crystal	symmetry	theory	atomic volume [A^3/atom]
LaIrGa3	I4mm	hybrid DFT (HSE06)	20.0